r²SCAN+rVV10 run on sulfur adatom on a clean cobalt (0001) surface, areal density of adsorbates: 1.19 nm⁻² finished: shortest bond from adsorbate S to surface Co = 2.19 Å